{"formula": "C-for-Si substitution in the near-interface region of SiO2 on polar-oriented 4H-SiC", "case": "1.7 Å deep in a-SiO2 on Si-face 4H-SiC (0001), interface 1, 4 O neighbours", "xc": "TASK", "remark": "one site in one model; shallow levels aren't counted", "stable charge state across the 4H-SiC band gap [e]": 0.00}
{"formula": "bare Ta(110)", "case": "Cl atom (bonded to 3 Ta of the surface) of the adsorbed product of the step WCl5 → WCl4* + Cl*, coverage 0.81 per nm²", "xc": "RPBE ΔSCF on r²SCAN+rVV10 geometries", "remark": "its lab check passed, but had no case like this; the product may have lower forms", "Cl 2p3/2 core-level binding energy relative to EF (calibrated against one experimental peak) [eV]": 199.83}
{"formula": "amorphous indium gallium zinc oxide with an atomic ratio of In:Ga:Zn = 1:3:6", "case": "O atom (bonded to 1 In, 1 Ga and 2 Zn at 1.85 to 2.28 Å), pristine, quenched model 5", "xc": "r²SCAN with semicore states", "remark": "such values missed their lab check; a learned potential made the glass; the sign means little, as η is near 1", "electric quadrupole coupling constant C_Q of the O-17 nucleus [MHz]": -2.95}
{"formula": "cobalt (Co)", "sg": "P63/mmc, No. 194", "case": "triaxial tension, σ1 = σ2 = σ3", "xc": "PBEsol", "remark": "not checked against measurements; in PBEsol an instability sets in before the peak", "σ_ideal in hydrostatic tension (true stress, first peak) [GPa]": 37.3, "mean linear engineering strain at peak stress [%]": 14, "ratio of theoretical strength to triaxial modulus 3B": 0.051}
{"formula": "gallium(III) arsenide (GaAs)", "case": "vacancy–Si defect pair (v_Ga–Si_As), μ_tot(q = -2) = 0 μB, μ_tot(q = -3) = 1 μB", "xc": "r2SCAN", "remark": "the pair isn't bound at some charges; such values missed their lab check", "FWHM at 0 K of the luminescence from hole capture by a centre of charge -3 [eV]": 0.10}
{"formula": "Rh(CH3)(CO)2* fragmentation step giving Rh(CO)2* + CH3* on an Rh(100) slab", "xc": "optB88-vdW//rev-vdW-DF2", "remark": "the same calculation in rev-vdW-DF2 missed its lab check", "ETS − EIS, with the adsorbed reactant as initial state [eV]": 0.03}
{"formula": "gaseous Co(CO)(NO)(py)⁻", "case": "doublet, anion of: carbonyl(nitrosyl)(pyridine)cobalt", "xc": "ωB97X-D3(BJ)", "distance from central Co to ligand C [angstrom]": 1.771, "distance from the Co centre to the nearest ligand N atom [angstrom]": 1.738, "longest Co(center)–N(ligand) distance [angstrom]": 1.927, "smallest ∠(C–Co–N) [degrees]": 109, "max. bond angle C-Co-N [degrees]": 120, "bond angle ∠(N–Co–N) [degrees]": 131}
{"formula": "Si/Ti-terminated TiSi(210) with one Si atom 5.0 Å below the surface replaced by In", "case": "axis convention b < c < a", "xc": "rev-vdW-DF2", "remark": "this method missed its lab check on pure metals", "substitutional impurity formation energy (μ_In set by gaseous InH3 minus 3/2 H2, μ_Si by bulk solid Si) [eV]": 0.16}
{"formula": "dissociation of adsorbed NiCl2 into adsorbed NiCl and Cl on the I-covered, Si-terminated NiSi2(111) surface (6.1 I nm⁻²)", "case": "1.15 nm² surface supercell", "xc": "rev-vdW-DF2", "remark": "further bonds break past the saddle", "TS Ni···Cl distance (bond cleavage) [angstrom]": 3.56, "magnitude of the imaginary frequency at the transition state in the rigid-slab approximation [cm-1]": 29, "q_Bader(ads) at the TS [e]": -1.33, "ZPE difference between transition state and initial state [eV]": 0.00}
{"formula": "silicon (Si)", "sg": "Fd-3m, No. 227", "case": "interstitial V at the 90° Shockley partial, Burgers vector 1/6⟨112⟩, line along ⟨110⟩, glide plane (111), core structure: glide set, with the double-period reconstruction, one defect per 15.4 Å of line", "xc": "HSE06 on r²SCAN geometries", "remark": "the same calculation in r2SCAN missed its lab check", "dislocation binding energy for a Fermi level 0.09 eV above the valence band maximum, positive if attractive [eV]": 0.26, "dislocation binding energy for a Fermi level 0.97 eV above the valence band maximum, positive if attractive [eV]": 0.43}
{"formula": "TiCl4 adsorbed on Al-terminated γ-TiAl(110) precovered with 3.7 CH3CH(CH2)CH3 per nm²", "case": "1.37 nm² surface supercell", "xc": "rev-vdW-DF2", "remark": "the layer rearranges into a higher form than its reference, and a lower one may exist; may include a further rebuilding of the surface", "net Bader charge of the adsorbate [e]": -1.70, "ΔWF on adsorption [eV]": 0.49, "upper end of the adsorbate's harmonic vibrational spectrum [cm-1]": 350}
{"formula": "bare rutile GeO2(110)", "case": "ordered monolayer of the carboxylic acid C9H18O2 (R-COOH → RCOO* + H*, R = octyl, H* on a surface anion)", "xc": "rev-vdW-DF2", "remark": "not checked against measurements; sensitive to the slab's thickness; a small difference, which magnifies errors", "differential reaction energy per molecule from 2.80 to 3.74 molecules/nm² (negative = favorable) [eV]": -2.5}